Q: What does r2SCAN give for MgTiCuZn (F-43m) (under an applied pressure of 20 GPa) (remark: without LO-TO splitting)?
A: The highest Γ-point phonon frequency is 360 cm⁻¹.

Q: What does PBEsol give for ordered Sn0.25Si0.75 (P-6m2) (remark: without LO-TO splitting)?
A: The highest Γ-point phonon frequency is 461 cm⁻¹.

Task: estimate the MACE-MPA-0 (machine-learned potential) result for CdAl4P4Se (R3m) (remark: without LO-TO splitting).
Answer: highest Γ-point phonon frequency 427 cm⁻¹

Q: What does PBEsol give for ZnGa2SiAs4 (I-42m) (+1% isotropic strain within the (100) plane) (remark: without LO-TO splitting)?
A: The highest Γ-point phonon frequency is 373 cm⁻¹.

Task: estimate the r²SCAN+D3(BJ) result for Sb2SnSe5 (P1) ((001)-plane biaxial strain: -2.4%, cell clamped out of plane) (remark: without LO-TO splitting).
Answer: highest Γ-point phonon frequency 253 cm⁻¹

Task: estimate the r2SCAN result for Ba2Cd2P2O (I4/mmm) (same cell size and shape as Ba2Sr2P2O) (remark: without LO-TO splitting).
Answer: highest Γ-point phonon frequency 332 cm⁻¹

Q: What does PBEsol give for SrPtAs2O8 (C2/m) (remark: without LO-TO splitting)?
A: The highest Γ-point phonon frequency is 898 cm⁻¹.

Q: What does r2SCAN give for Sn4Ge7C (P3m1) (remark: without LO-TO splitting)?
A: The highest Γ-point phonon frequency is 574 cm⁻¹.

Q: What does r2SCAN give for InGaTe (P3m1) (ε = +2% along [0001], all other strain components zero) (remark: without LO-TO splitting)?
A: The highest Γ-point phonon frequency is 132 cm⁻¹.

Task: estimate the PBEsol result for In2PAs (P3m1) (remark: without LO-TO splitting).
Answer: highest Γ-point phonon frequency 320 cm⁻¹

Task: estimate the r2SCAN result for Rb2LiInBr2Cl4 (P-1) (remark: without LO-TO splitting).
Answer: highest Γ-point phonon frequency 335 cm⁻¹

Q: What does r2SCAN give for Ba2YZrO6 (C2/m) (+2.4% isotropic strain within the (001) plane) (remark: without LO-TO splitting)?
A: The highest Γ-point phonon frequency is 705 cm⁻¹.

Q: What does PBEsol give for TaNb3AsBi3 (Pmm2) (uniaxial [010] strain of -2.4%) (remark: without LO-TO splitting)?
A: The highest Γ-point phonon frequency is 237 cm⁻¹.

Task: estimate the rVV10 result for CuBrCl (P21/m) (remark: without LO-TO splitting).
Answer: highest Γ-point phonon frequency 265 cm⁻¹

Q: What does LDA give for Ag2CdGeTe4 (I-42m) (remark: without LO-TO splitting)?
A: The highest Γ-point phonon frequency is 226 cm⁻¹.

Task: estimate the PET-OMAD-S (machine-learned potential) result for Li2BeSiSe4 (I-4) (remark: without LO-TO splitting).
Answer: highest Γ-point phonon frequency 491 cm⁻¹

Task: estimate the r2SCAN result for BeCdZn2Te4 (Cm) (remark: without LO-TO splitting).
Answer: highest Γ-point phonon frequency 436 cm⁻¹

Q: What does PBEsol give for HfAuCoZn (F-43m) (remark: not the ground state; without LO-TO splitting)?
A: The highest Γ-point phonon frequency is 163 cm⁻¹.

Q: What does r²SCAN+D3(BJ) give for Al3GaP2As2 (Amm2) (ε = +1.6% along [100], all other strain components zero) (remark: without LO-TO splitting)?
A: The highest Γ-point phonon frequency is 424 cm⁻¹.

Q: What does r2SCAN give for WAg2Ni (P4/mmm) (remark: without LO-TO splitting)?
A: The highest Γ-point phonon frequency is 251 cm⁻¹.

Q: What does PET-OMat-S (machine-learned potential) give for BaCuAlSi2 (I-4m2) (remark: without LO-TO splitting)?
A: The highest Γ-point phonon frequency is 329 cm⁻¹.

Task: estimate the rVV10 result for As5P3 (P3m1) (uniaxial [11-20] strain of +1%) (remark: without LO-TO splitting).
Answer: highest Γ-point phonon frequency 371 cm⁻¹

Q: What does LDA give for Co2MnIn (Fm-3m) (remark: without LO-TO splitting)?
A: The highest Γ-point phonon frequency is 254 cm⁻¹.

Q: What does PBEsol give for Ge2SiN4 (Fd-3m) (+3% biaxial strain in the (111) plane) (remark: without LO-TO splitting)?
A: The highest Γ-point phonon frequency is 798 cm⁻¹.